Relaxed structures from a DFT study of NO on P's site in free-standing monolayer phosphorene

They can include metastable forms and reference structures, such as a clean host or a free molecule. Learned potentials proposed many of the starting structures, and made any amorphous part.

A slab (NOP143, charge -2), relaxed in r2SCAN+rVV10:
145
Lattice="19.7268 0 0 0 27.5215 0 0 0 18" pbc="T T F"
P 1.675 25.484 7.431
P 3.335 26.954 7.424
P 1.594 2.734 7.478
P 4.883 2.727 7.518
P 8.192 2.736 7.523
P 5.008 25.526 7.48
P 8.274 25.593 7.528
P 6.612 27.039 7.477
P 9.906 27.071 7.526
P 11.48 2.741 7.567
P 14.78 2.748 7.626
P 3.233 4.185 7.632
P 6.534 4.191 7.567
P 9.834 4.209 7.562
P 13.131 4.196 7.615
P 16.384 4.27 7.592
P 8.182 7.323 7.635
P 11.48 7.345 7.615
P 14.746 7.324 7.634
P 13.113 8.831 7.642
P 1.655 21.043 7.627
P 4.961 21 7.62
P 8.267 20.999 7.623
P 11.562 21.035 7.64
P 0.017 22.527 7.624
P 3.326 22.484 7.59
P 6.617 22.458 7.578
P 9.903 22.483 7.598
P 13.192 22.524 7.633
P 11.568 25.616 7.567
P 0.161 27.144 7.574
P 13.184 27.121 7.583
P 19.66 4.154 7.717
P 1.613 7.259 7.692
P 4.893 7.293 7.657
P 18.054 7.263 7.678
P 3.24 8.745 7.693
P 19.702 8.731 7.703
P 6.526 8.773 7.673
P 9.824 8.796 7.655
P 16.425 8.755 7.671
P 1.629 11.865 7.697
P 4.914 11.878 7.693
P 8.203 11.888 7.686
P 11.493 11.883 7.684
P 14.787 11.874 7.682
P 18.076 11.864 7.691
P 3.268 13.34 7.701
P 13.144 13.346 7.69
P 16.436 13.337 7.695
P 19.717 13.336 7.701
P 6.556 13.351 7.695
P 9.851 13.356 7.69
P 1.647 16.456 7.682
P 4.936 16.453 7.68
P 8.232 16.45 7.68
P 11.526 16.45 7.683
P 14.811 16.455 7.686
P 18.091 16.458 7.686
P 0.007 17.928 7.671
P 3.293 17.923 7.665
P 6.587 17.917 7.664
P 9.882 17.917 7.668
P 13.168 17.923 7.672
P 16.451 17.929 7.677
P 14.844 21.072 7.663
P 18.095 21.064 7.653
P 16.474 22.556 7.657
P 14.896 25.731 7.667
P 18.161 25.741 7.686
P 16.532 27.215 7.76
P 17.987 2.726 7.861
N 0.418 0.345 9.02
P 1.496 1.478 9.351
P 3.337 0.268 9.505
P 6.567 0.378 9.55
P 9.844 0.406 9.6
P 13.11 0.454 9.643
P 4.893 1.795 9.556
P 8.192 1.848 9.581
P 11.456 1.888 9.636
P 6.621 23.323 9.647
P 1.701 24.829 9.568
P 4.987 24.795 9.6
P 8.253 24.802 9.63
P 14.764 1.901 9.721
P 6.546 4.965 9.675
P 9.836 5.002 9.661
P 13.119 5.024 9.7
P 16.378 4.963 9.712
P 4.893 6.418 9.726
P 8.178 6.448 9.7
P 11.47 6.48 9.687
P 14.767 6.488 9.705
P 13.12 9.589 9.748
P 3.302 18.771 9.744
P 6.599 18.751 9.746
P 9.893 18.759 9.749
P 1.664 20.248 9.728
P 4.959 20.228 9.725
P 8.245 20.222 9.727
P 11.535 20.233 9.738
P 18.101 20.249 9.746
P 3.331 23.343 9.657
P 9.904 23.348 9.669
P 0.049 23.376 9.697
P 13.199 23.381 9.709
P 16.49 23.409 9.74
P 11.538 24.828 9.667
P 14.835 24.87 9.738
P 18.151 24.878 9.742
P 16.469 0.553 9.847
P 3.257 4.929 9.755
P 19.701 4.94 9.816
P 1.619 6.416 9.784
P 18.046 6.418 9.757
P 3.266 9.567 9.786
P 6.55 9.578 9.768
P 9.839 9.589 9.756
P 16.415 9.56 9.768
P 19.705 9.559 9.793
P 1.62 11.033 9.787
P 4.905 11.044 9.779
P 14.78 11.041 9.767
P 18.062 11.029 9.779
P 8.192 11.052 9.77
P 11.48 11.064 9.772
P 3.283 14.175 9.788
P 6.571 14.177 9.783
P 9.86 14.176 9.779
P 13.153 14.167 9.78
P 16.441 14.166 9.784
P 19.725 14.17 9.789
P 1.639 15.643 9.778
P 4.928 15.647 9.776
P 8.217 15.648 9.775
P 11.511 15.64 9.776
P 14.799 15.637 9.778
P 18.082 15.64 9.78
P 0.018 18.78 9.751
P 13.181 18.769 9.754
P 16.46 18.774 9.76
P 14.82 20.246 9.754
P 17.904 2.188 9.96
O 1.403 2.308 10.576

A slab (NOP143, charge -2), relaxed in r2SCAN+rVV10:
145
Lattice="19.7268 0 0 0 27.5215 0 0 0 18" pbc="T T F"
P 19.722 26.878 7.245
P 18.097 25.492 7.528
P 18.082 21.042 7.645
P -0.002 22.503 7.595
P 3.273 22.528 7.644
P 16.449 22.521 7.629
P 1.622 25.501 7.555
P 14.813 25.64 7.63
P 16.521 27.051 7.581
P 14.84 2.703 7.729
P 1.613 2.79 7.674
P 18.126 2.761 7.708
P 16.456 4.195 7.745
P 4.943 7.312 7.73
P 8.22 7.295 7.746
P 14.802 7.298 7.745
P 18.085 7.301 7.742
P 6.589 8.781 7.735
P 9.871 8.754 7.749
P 13.154 8.76 7.748
P 16.443 8.771 7.745
P 1.643 11.876 7.729
P 4.93 11.882 7.728
P 8.224 11.886 7.728
P 11.512 11.886 7.728
P 14.8 11.883 7.729
P 18.089 11.877 7.727
P 0.003 13.349 7.715
P 3.284 13.348 7.718
P 16.447 13.349 7.717
P 6.575 13.351 7.72
P 9.868 13.356 7.722
P 13.157 13.353 7.721
P 1.641 16.467 7.695
P 4.925 16.469 7.701
P 8.218 16.468 7.703
P 11.509 16.468 7.703
P 14.802 16.469 7.7
P 18.087 16.468 7.694
P 0.001 17.938 7.662
P 3.282 17.939 7.679
P 6.571 17.936 7.692
P 9.863 17.936 7.695
P 13.155 17.936 7.69
P 16.445 17.939 7.676
P 1.644 21.046 7.651
P 4.917 21.058 7.681
P 8.213 21.059 7.683
P 11.506 21.054 7.68
P 14.803 21.052 7.672
P 6.564 22.524 7.674
P 9.861 22.524 7.672
P 13.156 22.518 7.664
P 4.897 25.662 7.669
P 8.204 25.673 7.692
P 11.51 25.67 7.684
P 3.187 27.072 7.651
P 6.542 27.13 7.716
P 9.859 27.136 7.726
P 13.178 27.118 7.687
P 4.874 2.696 7.782
P 8.201 2.684 7.791
P 11.518 2.686 7.769
P 6.546 4.138 7.799
P 9.859 4.143 7.779
P 13.17 4.147 7.766
P 3.285 4.214 7.824
P 19.724 4.275 7.757
P 1.653 7.276 7.781
P 11.515 7.286 7.753
P 0.015 8.754 7.761
P 3.281 8.763 7.755
P 16.641 0.362 9.663
P 1.446 1.882 9.72
P 3.255 23.348 9.745
P 16.461 23.348 9.727
P 19.716 23.328 9.719
P 13.17 23.362 9.743
P 1.6 24.814 9.725
P 4.897 24.821 9.747
P 14.823 24.823 9.718
P 18.108 24.819 9.706
P 3.099 0.323 9.755
P 6.507 0.375 9.818
P 9.869 0.384 9.832
P 13.233 0.376 9.788
N 0.004 1.221 9.828
P 4.79 1.792 9.837
P 11.554 1.838 9.842
P 14.945 1.794 9.778
P 18.271 1.967 9.829
P 13.168 4.991 9.846
P 16.451 5.003 9.849
P 4.932 6.511 9.817
P 8.218 6.465 9.835
P 11.517 6.454 9.84
P 14.806 6.468 9.835
P 18.076 6.495 9.841
P 3.293 9.599 9.844
P 6.581 9.602 9.825
P 9.868 9.6 9.83
P 13.156 9.599 9.832
P 16.442 9.599 9.837
P 1.646 11.067 9.832
P 4.935 11.069 9.823
P 8.225 11.071 9.819
P 11.511 11.068 9.82
P 14.8 11.069 9.824
P 18.088 11.067 9.829
P 0.001 14.19 9.807
P 3.283 14.19 9.806
P 6.572 14.188 9.805
P 9.866 14.19 9.806
P 13.157 14.191 9.805
P 16.447 14.191 9.805
P 1.642 15.661 9.802
P 4.928 15.658 9.798
P 8.218 15.656 9.796
P 11.511 15.659 9.797
P 14.802 15.659 9.797
P 18.088 15.663 9.801
P -0.002 18.779 9.763
P 3.275 18.775 9.772
P 6.568 18.771 9.777
P 9.862 18.772 9.778
P 13.157 18.772 9.774
P 16.449 18.776 9.768
P 1.636 20.248 9.774
P 4.923 20.24 9.775
P 8.214 20.238 9.773
P 11.509 20.238 9.77
P 14.801 20.242 9.769
P 18.087 20.249 9.77
P 6.554 23.362 9.755
P 9.862 23.359 9.754
P 8.208 24.82 9.765
P 11.516 24.82 9.758
P 8.184 1.839 9.864
P 3.313 5.013 9.93
P 6.555 5.018 9.864
P 9.862 4.995 9.851
P 19.714 5.018 9.894
P 1.65 6.478 9.893
P 0.003 9.596 9.852
O 1.901 2.865 10.755

A slab (NOP143), relaxed in HSE06:
145
Lattice="19.7035 0 0 0 27.4992 0 0 0 18" pbc="T T F"
P 18.072 2.744 7.44
P 1.63 2.777 7.43
P 4.939 25.592 7.53
P 14.768 25.588 7.531
P 3.28 27.055 7.497
P 16.42 27.052 7.473
P 19.691 27.219 7.529
P 4.899 2.683 7.612
P 8.203 2.668 7.647
P 11.501 2.669 7.637
P 14.804 2.69 7.592
P 6.56 4.135 7.646
P 9.851 4.134 7.649
P 13.141 4.14 7.627
P 3.298 4.19 7.629
P 16.417 4.182 7.583
P 19.691 4.231 7.567
P 1.64 7.277 7.635
P 4.921 7.271 7.644
P 11.488 7.261 7.646
P 14.775 7.278 7.623
P 18.053 7.304 7.593
P 3.283 8.743 7.645
P 13.125 8.736 7.64
P 0.006 8.756 7.628
P 16.404 8.765 7.617
P 1.64 11.858 7.631
P 4.924 11.855 7.637
P 8.207 11.855 7.638
P 11.488 11.857 7.634
P 14.77 11.86 7.629
P 18.058 11.86 7.625
P -0.002 13.327 7.621
P 3.283 13.325 7.626
P 6.565 13.324 7.628
P 9.847 13.326 7.628
P 13.128 13.328 7.624
P 16.414 13.328 7.62
P 1.64 16.446 7.597
P 4.924 16.448 7.6
P 14.773 16.448 7.598
P 18.058 16.447 7.596
P 8.207 16.451 7.603
P 11.49 16.451 7.602
P 3.282 17.916 7.587
P 6.564 17.919 7.59
P 9.848 17.92 7.593
P 13.133 17.92 7.589
P 16.417 17.916 7.586
P 19.701 17.915 7.586
P 1.636 21.045 7.564
P 8.21 21.045 7.574
P 11.491 21.045 7.575
P 18.062 21.043 7.564
P 4.919 21.053 7.57
P 14.781 21.052 7.57
P 3.273 22.52 7.561
P 6.568 22.515 7.57
P 9.851 22.517 7.572
P 13.133 22.515 7.57
P 16.427 22.519 7.562
P 19.7 22.517 7.57
P 8.211 25.643 7.585
P 11.497 25.643 7.586
P 1.565 25.677 7.568
P 18.128 25.667 7.577
P 6.554 27.098 7.581
P 9.854 27.113 7.612
P 13.157 27.095 7.576
P 8.203 7.259 7.653
P 6.566 8.734 7.652
P 9.845 8.727 7.65
N 0.002 0.729 9.007
P 1.433 1.653 9.341
P 18.292 1.734 9.431
P 16.541 0.339 9.533
P 3.202 0.3 9.578
P 1.639 20.227 9.643
P 4.919 20.231 9.649
P 14.78 20.23 9.649
P 18.06 20.226 9.644
P 6.559 23.341 9.645
P 9.852 23.341 9.649
P 13.144 23.34 9.646
P 19.701 23.343 9.645
P 3.262 23.362 9.63
P 16.435 23.355 9.634
P 1.618 24.831 9.64
P 4.917 24.813 9.618
P 14.786 24.812 9.622
P 6.51 0.38 9.676
P 9.86 0.383 9.706
P 13.213 0.385 9.669
P 4.827 1.84 9.677
P 8.183 1.842 9.719
P 11.535 1.844 9.71
P 14.897 1.848 9.657
P 3.266 4.961 9.727
P 6.551 4.961 9.722
P 9.852 4.958 9.724
P 13.149 4.962 9.703
P 16.441 4.977 9.675
P 19.673 4.976 9.689
P 1.623 6.437 9.71
P 4.91 6.434 9.716
P 8.203 6.424 9.726
P 11.498 6.426 9.719
P 14.788 6.434 9.695
P 18.06 6.469 9.66
P 3.279 9.57 9.72
P 6.564 9.567 9.724
P 9.848 9.565 9.722
P 13.133 9.567 9.714
P 16.415 9.571 9.7
P 19.698 9.57 9.709
P 1.637 11.04 9.71
P 4.923 11.038 9.716
P 8.207 11.036 9.717
P 11.49 11.036 9.713
P 14.772 11.04 9.707
P 18.057 11.041 9.703
P 3.281 14.168 9.695
P 6.565 14.169 9.697
P 9.848 14.17 9.696
P 13.132 14.169 9.694
P 16.416 14.167 9.69
P 19.7 14.167 9.691
P 1.638 15.636 9.68
P 4.923 15.638 9.683
P 8.206 15.639 9.685
P 11.491 15.64 9.684
P 14.775 15.637 9.68
P 18.058 15.636 9.679
P -0.002 18.758 9.655
P 3.28 18.759 9.656
P 6.562 18.763 9.659
P 9.849 18.759 9.663
P 13.137 18.762 9.658
P 16.418 18.757 9.656
P 8.207 20.229 9.653
P 11.492 20.228 9.653
P 8.205 24.807 9.656
P 11.499 24.807 9.656
P 18.076 24.828 9.651
O 1.298 2.455 10.57

A slab (NOP143, charge -1, net moment 1 μB), relaxed in HSE06:
145
Lattice="19.7035 0 0 0 27.4992 0 0 0 18" pbc="T T F"
P 1.618 2.758 7.463
P 1.649 25.507 7.492
P 4.988 25.519 7.528
P 3.32 26.953 7.468
P 6.591 27.032 7.533
P 4.887 2.726 7.553
P 8.19 2.72 7.584
P 11.476 2.724 7.629
P 3.258 4.206 7.639
P 6.542 4.183 7.613
P 9.832 4.19 7.627
P 3.314 22.471 7.632
P 6.601 22.455 7.626
P 9.882 22.472 7.643
P 8.251 25.585 7.58
P 11.538 25.61 7.616
P 0.123 27.139 7.568
P 9.88 27.065 7.586
P 13.164 27.099 7.637
P 14.755 2.715 7.677
P 13.12 4.186 7.664
P 16.39 4.19 7.661
P 19.652 4.169 7.704
P 1.624 7.267 7.712
P 4.905 7.287 7.686
P 8.188 7.302 7.679
P 11.474 7.309 7.677
P 14.757 7.308 7.683
P 18.046 7.29 7.685
P 3.258 8.745 7.717
P 19.698 8.747 7.718
P 6.541 8.762 7.708
P 9.828 8.772 7.701
P 13.115 8.78 7.697
P 16.409 8.767 7.705
P 1.638 11.862 7.733
P 4.92 11.867 7.731
P 8.204 11.872 7.729
P 11.489 11.873 7.728
P 14.776 11.869 7.73
P 18.06 11.864 7.732
P -0.001 13.332 7.738
P 3.278 13.333 7.737
P 6.561 13.337 7.735
P 9.847 13.34 7.734
P 13.135 13.338 7.735
P 16.421 13.334 7.736
P 1.649 16.441 7.723
P 4.934 16.439 7.722
P 8.223 16.437 7.724
P 11.51 16.439 7.727
P 14.792 16.441 7.729
P 18.071 16.443 7.728
P 0.009 17.912 7.711
P 3.293 17.908 7.706
P 6.581 17.904 7.708
P 9.868 17.904 7.712
P 13.152 17.909 7.715
P 16.431 17.912 7.717
P 1.651 21.025 7.664
P 4.95 20.994 7.659
P 8.247 20.993 7.665
P 11.534 21.019 7.678
P 14.816 21.042 7.692
P 18.074 21.034 7.681
P 0.012 22.502 7.654
P 13.168 22.499 7.665
P 16.449 22.52 7.677
P 14.846 25.672 7.668
P 18.138 25.701 7.687
P 16.484 27.153 7.702
P 18.014 2.697 7.803
N 0.309 0.46 8.99
P 1.467 1.52 9.326
P 3.294 0.284 9.535
P 6.537 0.383 9.599
P 4.866 1.815 9.59
P 8.172 1.85 9.638
P 1.683 24.816 9.609
P 4.964 24.788 9.635
P 9.825 0.399 9.657
P 13.1 0.421 9.708
P 11.453 1.875 9.693
P 6.543 4.96 9.708
P 9.827 4.982 9.715
P 13.112 5.003 9.742
P 16.386 5.003 9.738
P 4.897 6.421 9.745
P 8.177 6.437 9.737
P 18.051 6.447 9.75
P 11.462 6.459 9.741
P 3.313 23.333 9.687
P 6.598 23.316 9.684
P 9.88 23.332 9.703
P 0.039 23.355 9.715
P 13.172 23.354 9.727
P 16.466 23.374 9.744
P 8.233 24.791 9.668
P 11.517 24.806 9.698
P 14.812 24.829 9.736
P 18.116 24.846 9.742
P 16.418 0.471 9.783
P 14.738 1.886 9.755
P 3.264 4.934 9.755
P 19.681 4.955 9.798
P 1.629 6.421 9.786
P 14.75 6.477 9.752
P 3.274 9.558 9.8
P 6.556 9.564 9.792
P 9.838 9.57 9.788
P 13.122 9.57 9.785
P 16.409 9.562 9.792
P 19.694 9.557 9.802
P 1.632 11.027 9.806
P 4.912 11.031 9.802
P 8.196 11.037 9.8
P 11.481 11.04 9.799
P 14.769 11.034 9.801
P 18.055 11.029 9.804
P 0.004 14.16 9.814
P 3.286 14.161 9.812
P 6.569 14.162 9.811
P 9.855 14.16 9.811
P 13.141 14.158 9.812
P 16.426 14.158 9.813
P 1.645 15.631 9.806
P 4.928 15.631 9.805
P 8.214 15.63 9.806
P 11.5 15.628 9.808
P 14.784 15.627 9.81
P 18.067 15.629 9.809
P 6.586 18.746 9.775
P 9.876 18.748 9.779
P 0.017 18.762 9.777
P 3.297 18.757 9.772
P 13.16 18.756 9.782
P 16.439 18.758 9.785
P 1.66 20.231 9.753
P 4.947 20.218 9.752
P 8.232 20.213 9.757
P 11.516 20.221 9.765
P 14.799 20.228 9.774
P 18.079 20.231 9.765
P 17.929 2.055 9.908
O 1.332 2.358 10.537

A slab (NOP143, charge -1, net moment 1 μB), relaxed in HSE06:
145
Lattice="19.7035 0 0 0 27.4992 0 0 0 18" pbc="T T F"
P 18.075 2.741 7.42
P 1.633 2.771 7.429
P 16.422 27.058 7.45
P 19.695 4.226 7.544
P 18.055 7.299 7.55
P 11.49 11.856 7.548
P 14.771 11.861 7.544
P 18.061 11.86 7.545
P 0.001 13.327 7.534
P 3.287 13.324 7.537
P 6.57 13.323 7.537
P 9.851 13.326 7.535
P 13.129 13.328 7.531
P 16.416 13.327 7.53
P 1.643 16.453 7.506
P 4.928 16.455 7.506
P 8.212 16.457 7.505
P 11.492 16.457 7.505
P 14.775 16.456 7.503
P 18.061 16.454 7.505
P 0.001 17.921 7.499
P 3.285 17.922 7.499
P 6.569 17.925 7.497
P 9.852 17.928 7.499
P 13.134 17.926 7.496
P 16.419 17.922 7.497
P 1.639 21.056 7.497
P 4.922 21.065 7.498
P 8.215 21.054 7.498
P 11.493 21.054 7.499
P 14.782 21.063 7.498
P 18.065 21.055 7.497
P 0 22.526 7.517
P 3.275 22.53 7.504
P 6.573 22.523 7.507
P 9.854 22.527 7.506
P 13.134 22.524 7.508
P 16.43 22.529 7.505
P 4.943 25.6 7.491
P 8.216 25.648 7.541
P 11.499 25.648 7.541
P 14.77 25.595 7.493
P 1.567 25.684 7.539
P 18.131 25.676 7.547
P 3.283 27.061 7.473
P 6.56 27.101 7.546
P 13.158 27.098 7.54
P 19.696 27.227 7.511
P 4.904 2.682 7.589
P 8.208 2.668 7.614
P 11.502 2.669 7.603
P 14.803 2.689 7.563
P 6.564 4.134 7.616
P 9.854 4.134 7.612
P 13.141 4.139 7.592
P 3.302 4.185 7.606
P 16.419 4.178 7.552
P 1.644 7.272 7.593
P 4.926 7.267 7.598
P 8.208 7.256 7.601
P 11.49 7.256 7.593
P 14.775 7.276 7.572
P 3.287 8.738 7.587
P 6.572 8.729 7.59
P 9.849 8.723 7.586
P 13.125 8.732 7.576
P 0.009 8.751 7.571
P 16.406 8.759 7.557
P 1.643 11.858 7.552
P 4.928 11.856 7.555
P 8.212 11.856 7.553
P 9.858 27.118 7.573
N 0.002 0.727 8.999
P 1.435 1.646 9.341
P 18.29 1.734 9.415
P 16.538 0.339 9.516
P 3.212 0.294 9.561
P 13.212 0.386 9.643
P 14.895 1.849 9.635
P 16.44 4.985 9.645
P 18.058 6.477 9.626
P 16.414 9.583 9.638
P 19.7 9.583 9.648
P 4.929 11.05 9.645
P 8.212 11.047 9.645
P 11.493 11.046 9.64
P 1.641 11.05 9.641
P 14.772 11.051 9.634
P 18.057 11.051 9.633
P -0.001 14.174 9.606
P 3.287 14.174 9.609
P 6.57 14.174 9.61
P 9.852 14.177 9.61
P 13.133 14.174 9.606
P 16.416 14.173 9.604
P 1.643 15.64 9.593
P 4.929 15.643 9.594
P 8.21 15.644 9.596
P 11.493 15.644 9.595
P 14.775 15.642 9.591
P 18.059 15.64 9.591
P 0.001 18.756 9.577
P 3.287 18.755 9.578
P 6.567 18.76 9.578
P 9.852 18.756 9.583
P 13.139 18.76 9.577
P 16.417 18.753 9.577
P 1.644 20.222 9.574
P 4.925 20.227 9.577
P 8.211 20.225 9.581
P 11.494 20.224 9.581
P 14.781 20.227 9.577
P 18.06 20.22 9.575
P 0 23.338 9.604
P 6.565 23.334 9.596
P 9.855 23.334 9.599
P 13.144 23.334 9.598
P 16.433 23.347 9.589
P 3.27 23.355 9.585
P 1.624 24.823 9.608
P 4.924 24.806 9.579
P 8.21 24.801 9.616
P 11.5 24.8 9.617
P 14.786 24.806 9.586
P 18.075 24.819 9.619
P 6.517 0.378 9.653
P 9.863 0.382 9.679
P 4.835 1.837 9.659
P 8.188 1.842 9.694
P 11.536 1.844 9.684
P 3.274 4.973 9.701
P 6.558 4.971 9.695
P 9.855 4.967 9.693
P 13.149 4.971 9.672
P 19.674 4.988 9.662
P 1.627 6.446 9.676
P 4.918 6.446 9.681
P 8.208 6.433 9.688
P 11.5 6.435 9.679
P 14.788 6.442 9.655
P 3.285 9.583 9.66
P 6.569 9.579 9.663
P 9.852 9.578 9.66
P 13.134 9.579 9.651
O 1.298 2.432 10.58

A slab (NOP143, charge -2), relaxed in HSE06:
145
Lattice="19.7035 0 0 0 27.4992 0 0 0 18" pbc="T T F"
P 1.675 25.451 7.393
P 5.005 25.497 7.435
P 3.333 26.922 7.382
P 6.606 27.011 7.429
P 1.569 2.713 7.511
P 4.865 2.722 7.488
P 8.17 2.741 7.474
P 11.458 2.753 7.515
P 6.51 4.19 7.525
P 9.809 4.213 7.511
P 16.346 4.308 7.547
P 6.611 22.442 7.52
P 3.325 22.465 7.534
P 9.894 22.469 7.544
P 8.27 25.571 7.478
P 11.562 25.602 7.524
P 9.898 27.05 7.479
P 13.175 27.106 7.547
P 14.757 2.77 7.571
P 3.207 4.166 7.613
P 13.104 4.211 7.564
P 1.601 7.251 7.648
P 4.876 7.287 7.603
P 8.161 7.321 7.573
P 11.455 7.347 7.554
P 14.716 7.326 7.575
P 18.019 7.256 7.633
P 3.224 8.739 7.634
P 19.667 8.721 7.646
P 6.506 8.769 7.607
P 9.799 8.796 7.59
P 13.087 8.831 7.578
P 16.397 8.752 7.613
P 1.62 11.858 7.628
P 4.901 11.872 7.619
P 8.186 11.883 7.609
P 11.471 11.88 7.609
P 14.763 11.867 7.613
P 18.046 11.857 7.624
P 3.256 13.333 7.625
P 6.541 13.345 7.617
P 13.123 13.339 7.616
P 16.41 13.331 7.623
P 19.686 13.328 7.629
P 9.831 13.351 7.612
P 1.64 16.448 7.61
P 4.927 16.444 7.603
P 8.22 16.441 7.603
P 11.51 16.442 7.608
P 14.791 16.446 7.616
P 18.066 16.45 7.617
P 0.003 17.92 7.604
P 3.286 17.913 7.593
P 6.577 17.907 7.591
P 9.867 17.907 7.595
P 13.151 17.914 7.604
P 16.428 17.92 7.612
P 1.651 21.03 7.569
P 4.958 20.982 7.556
P 8.261 20.985 7.561
P 11.552 21.024 7.583
P 14.827 21.059 7.609
P 18.073 21.052 7.599
P 0.016 22.514 7.578
P 13.179 22.512 7.585
P 16.454 22.544 7.612
P 14.888 25.72 7.638
P 0.168 27.107 7.564
P 19.626 4.159 7.685
P 18.137 25.717 7.663
P 16.519 27.203 7.745
P 17.936 2.756 7.823
N 0.44 0.289 9.018
P 1.49 1.432 9.368
P 3.348 0.247 9.456
P 6.566 0.37 9.491
P 9.832 0.411 9.539
P 4.893 1.783 9.509
P 8.179 1.848 9.519
P 1.709 24.793 9.518
P 4.985 24.766 9.543
P 13.093 0.473 9.59
P 11.436 1.899 9.572
P 6.53 4.974 9.617
P 9.813 5.011 9.595
P 13.089 5.038 9.637
P 8.158 6.456 9.629
P 11.442 6.491 9.616
P 14.729 6.508 9.64
P 4.953 20.208 9.647
P 0.054 23.344 9.645
P 3.335 23.308 9.594
P 6.618 23.297 9.579
P 9.896 23.326 9.604
P 8.246 24.778 9.567
P 11.526 24.808 9.609
P 14.74 1.926 9.655
P 3.247 4.943 9.711
P 16.335 4.978 9.66
P 1.605 6.424 9.73
P 4.88 6.428 9.665
P 18.007 6.428 9.706
P 3.254 9.57 9.709
P 6.534 9.582 9.687
P 9.816 9.592 9.676
P 13.093 9.592 9.671
P 16.384 9.562 9.694
P 19.672 9.559 9.718
P 1.609 11.033 9.706
P 4.891 11.046 9.694
P 14.752 11.043 9.688
P 18.031 11.029 9.7
P 8.173 11.056 9.682
P 11.456 11.067 9.686
P 3.274 14.167 9.698
P 6.558 14.169 9.692
P 9.843 14.166 9.689
P 13.131 14.158 9.693
P 16.416 14.158 9.699
P 19.697 14.162 9.703
P 1.633 15.635 9.692
P 4.917 15.637 9.686
P 8.203 15.637 9.685
P 11.492 15.63 9.688
P 14.775 15.627 9.694
P 18.056 15.63 9.696
P 6.591 18.734 9.662
P 9.881 18.74 9.666
P 0.018 18.762 9.674
P 3.298 18.753 9.662
P 13.162 18.75 9.676
P 16.44 18.756 9.684
P 1.663 20.229 9.654
P 8.236 20.203 9.65
P 11.519 20.214 9.664
P 14.8 20.226 9.683
P 18.079 20.23 9.676
P 13.183 23.36 9.651
P 16.469 23.381 9.688
P 14.818 24.844 9.691
P 18.132 24.842 9.702
P 16.445 0.586 9.813
P 19.66 4.952 9.768
P 17.868 2.23 9.912
O 1.411 2.211 10.618

A slab (NOP143), relaxed in rev-vdW-DF2:
145
Lattice="19.8523 0 0 0 27.2467 0 0 0 18" pbc="T T F"
P 1.646 2.738 7.412
P 18.209 2.701 7.457
P 3.307 26.822 7.542
P 16.55 26.821 7.518
P 4.934 2.633 7.63
P 14.921 2.642 7.612
P 13.243 4.116 7.636
P 3.326 4.171 7.641
P 16.542 4.163 7.592
P 19.843 4.209 7.588
P 1.655 7.187 7.632
P 4.96 7.183 7.64
P 11.577 7.17 7.644
P 14.889 7.192 7.618
P 18.19 7.222 7.58
P 0.011 8.695 7.619
P 3.309 8.679 7.639
P 6.618 8.67 7.646
P 9.921 8.661 7.643
P 13.225 8.671 7.632
P 16.527 8.707 7.606
P 1.656 11.735 7.621
P 4.964 11.732 7.629
P 8.271 11.732 7.632
P 11.576 11.734 7.627
P 14.882 11.738 7.619
P 18.197 11.737 7.614
P 0.001 13.229 7.618
P 3.311 13.227 7.625
P 6.618 13.225 7.628
P 9.923 13.228 7.627
P 13.228 13.231 7.622
P 16.54 13.23 7.617
P 1.656 16.285 7.611
P 4.965 16.287 7.615
P 8.271 16.292 7.619
P 11.58 16.292 7.619
P 14.887 16.287 7.613
P 18.197 16.285 7.61
P 0 17.777 7.612
P 3.31 17.779 7.614
P 6.616 17.785 7.617
P 9.925 17.786 7.621
P 13.235 17.785 7.615
P 16.543 17.779 7.612
P 1.654 20.836 7.606
P 8.275 20.84 7.619
P 11.581 20.84 7.62
P 14.897 20.849 7.615
P 18.2 20.834 7.607
P 4.958 20.85 7.615
P -0.001 22.328 7.618
P 3.298 22.34 7.615
P 6.621 22.335 7.621
P 9.928 22.337 7.621
P 13.235 22.335 7.62
P 16.557 22.339 7.613
P 4.981 25.336 7.573
P 14.884 25.335 7.577
P 1.583 25.413 7.608
P 8.276 25.389 7.631
P 11.587 25.389 7.631
P 18.264 25.402 7.617
P 6.606 26.869 7.621
P 13.259 26.866 7.616
P 19.843 26.974 7.559
P 8.268 2.619 7.665
P 11.59 2.621 7.655
P 6.61 4.109 7.655
P 9.927 4.111 7.657
P 8.266 7.169 7.65
P 9.932 26.883 7.651
N 0.006 0.719 9.084
P 1.458 1.656 9.38
P 18.436 1.745 9.504
P 16.671 0.322 9.62
P 3.232 0.278 9.667
P 15.014 1.861 9.731
P 16.573 4.922 9.727
P 14.903 6.399 9.742
P 18.198 6.444 9.698
P 16.54 9.466 9.737
P 19.848 9.465 9.749
P 1.651 10.959 9.748
P 14.885 10.959 9.743
P 18.195 10.96 9.739
P -0.001 14.013 9.742
P 3.309 14.015 9.746
P 6.617 14.016 9.749
P 9.925 14.019 9.747
P 13.233 14.016 9.744
P 16.542 14.014 9.74
P 1.653 15.507 9.736
P 4.963 15.509 9.741
P 8.27 15.511 9.743
P 11.58 15.512 9.743
P 14.888 15.508 9.738
P 18.197 15.507 9.735
P 0.001 18.561 9.735
P 3.308 18.562 9.737
P 6.614 18.57 9.74
P 9.926 18.565 9.745
P 13.239 18.569 9.738
P 16.544 18.561 9.736
P 1.654 20.055 9.729
P 4.957 20.062 9.737
P 8.272 20.06 9.742
P 11.582 20.059 9.743
P 14.896 20.061 9.737
P 18.198 20.053 9.731
P 0 23.107 9.741
P 3.288 23.135 9.732
P 6.611 23.113 9.744
P 9.93 23.113 9.748
P 13.247 23.112 9.744
P 16.564 23.129 9.735
P 1.626 24.627 9.734
P 4.956 24.61 9.71
P 14.902 24.61 9.717
P 18.222 24.624 9.746
P 6.562 0.368 9.76
P 9.937 0.37 9.788
P 13.314 0.374 9.751
P 4.864 1.852 9.75
P 8.248 1.856 9.79
P 11.624 1.859 9.782
P 3.288 4.897 9.786
P 6.6 4.899 9.775
P 9.928 4.896 9.777
P 13.252 4.902 9.756
P 19.819 4.922 9.755
P 1.636 6.404 9.761
P 4.946 6.396 9.762
P 8.265 6.386 9.774
P 11.587 6.389 9.767
P 3.305 9.464 9.761
P 6.616 9.461 9.765
P 9.925 9.458 9.761
P 13.234 9.461 9.752
P 4.962 10.956 9.756
P 8.272 10.953 9.758
P 11.578 10.953 9.752
P 8.27 24.605 9.752
P 11.589 24.605 9.753
O 1.329 2.526 10.588
